With r2SCAN+U, we obtain for tetragonal Cr1 Hf1 O6 Sr2 (#87) a magnitude of the spin contribution to the chromium magnetic moment in the presence of SOC of 1.66 μ_B.

Calculations on Na3In3OsO8 (R-3m) with r2SCAN yield a magnitude of the spin contribution to the osmium magnetic moment in the presence of SOC of 0.95 μ_B and a total spin magnetization with SOC of 1.86 μB per formula unit.